DFT results

At the DFT (r2SCAN) level, interstitial O at the asymmetric 52.2° grain boundary (3 -4 0)/(2 -11 10) (Σ75) in fcc Ir (site ranked 120 of 132 from the most stable by a learned potential, 0.9 solute atoms per nm²) shows a shortest O–Ir interatomic distance of 2.00 Å, a net Bader charge of the O solute atom of -0.94 e and an oxygen solute atomic volume from Voronoi tessellation of 12.0 Å³.